InAl5N6 [P3m1], neutral N vacancy (site 3 of 6), 48-atom cell, from the pure elements by PET-OMat-S+D3(BJ) (machine-learned potential) → E_form 4.57 eV
wurtzite CuCl [P63mc], (11-20) surface, 5.6 Å film by HSE06 → E_vac − E_CBM 2.95 eV
Al1 Mn2 Ta1(1 1 0) [Fm-3m, no. 225], 4.2 Å film by PBEsol → electron work function 4.55 eV
galena (lead sulfide) [Fm-3m, no. 225], (0 0 1) surface plane, 14.8 Å film by LDA (remark: doubtful: it includes the strain energy of another functional's geometry) → specific surface energy 0.34 J m⁻²